DFT results

PBEsol on r2SCAN geometries predicts that Hf on Ta's site in amorphous Ta50N32O18 (mean over sites) (remark: not checked against measurements; a learned potential made the glass; sites were chosen for an easy hop of the host's atom) has a solute–vacancy binding energy for an adjacent Ta vacancy (positive = attraction) of 0.20 eV, an Em into a neighbouring V_Ta of 0.93 eV and a difference in vacancy-mediated diffusion activation energy from Ta self-diffusion, taken as barrier difference less vacancy binding energy of -0.81 eV. r²SCAN predicts that Nb at an Ta site in a-Ta40W35Si25 (averaged over the different sites) (remark: not checked against measurements; a learned potential made the glass; only 2 sites gave a value; sites were chosen for an easy hop of the host's atom) has a solute–vacancy binding energy for an adjacent Ta vacancy (positive = attraction) of 0.06 eV, an Em into a neighbouring V_Ta of 0.87 eV and a difference in vacancy-mediated diffusion activation energy from Ta self-diffusion, taken as barrier difference less vacancy binding energy of -0.13 eV. PBEsol on r2SCAN geometries predicts that Hf at an Ta site in a-Ta39Al14N47 (averaged over the different sites) (remark: not checked against measurements; a learned potential made the glass; sites were chosen for an easy hop of the host's atom) has a solute–vacancy binding energy for an adjacent Ta vacancy (positive = attraction) of 0.14 eV, an Em into a neighbouring V_Ta of 1.13 eV and a difference in vacancy-mediated diffusion activation energy from Ta self-diffusion, taken as barrier difference less vacancy binding energy of -0.53 eV. RPBE on r2SCAN geometries predicts that Nb on Ta's site in amorphous Ta50Si20N30 (mean over sites) (remark: not checked against measurements; a learned potential made the glass; sites were chosen for an easy hop of the host's atom) has a solute–vacancy binding energy for an adjacent Ta vacancy (positive = attraction) of 0.00 eV, an Em into a neighbouring V_Ta of 1.50 eV and a difference in vacancy-mediated diffusion activation energy from Ta self-diffusion, taken as barrier difference less vacancy binding energy of -0.11 eV. RPBE on r2SCAN geometries predicts that Au on Ta's site in amorphous Ta40W35Si25 (mean over sites) (remark: not checked against measurements; a learned potential made the glass; only 1 site gave a value; sites were chosen for an easy hop of the host's atom) has a solute–vacancy binding energy for an adjacent Ta vacancy (positive = attraction) of 0.22 eV, an Em into a neighbouring V_Ta of 0.42 eV and a difference in vacancy-mediated diffusion activation energy from Ta self-diffusion, taken as barrier difference less vacancy binding energy of -0.22 eV. RPBE on r2SCAN geometries predicts that Sb at an Ta site in a-Ta50Si20N30 (averaged over the different sites) (remark: not checked against measurements; a learned potential made the glass; some hops differ from the host atom's; sites were chosen for an easy hop of the host's atom) has a solute–vacancy binding energy for an adjacent Ta vacancy (positive = attraction) of 0.82 eV and a difference in vacancy-mediated diffusion activation energy from Ta self-diffusion, taken as barrier difference less vacancy binding energy of -2.11 eV. PBEsol on r2SCAN geometries gives Hf at an Ta site in a-TaC (averaged over the different sites) (remark: not checked against measurements; a learned potential made the glass; some hops don't start from their lowest state; sites were chosen for an easy hop of the host's atom) a solute–vacancy binding energy for an adjacent Ta vacancy (positive = attraction) of 0.25 eV, an Em into a neighbouring V_Ta of 1.13 eV and a difference in vacancy-mediated diffusion activation energy from Ta self-diffusion, taken as barrier difference less vacancy binding energy of -0.61 eV. r²SCAN predicts that Au at an Ta site in a-Ni50Ta50 (averaged over the different sites) (remark: not checked against measurements; a learned potential made the glass; only 2 sites gave a value; sites were chosen for an easy hop of the host's atom) has a solute–vacancy binding energy for an adjacent Ta vacancy (positive = attraction) of 0.06 eV and an Em into a neighbouring V_Ta of 0.35 eV.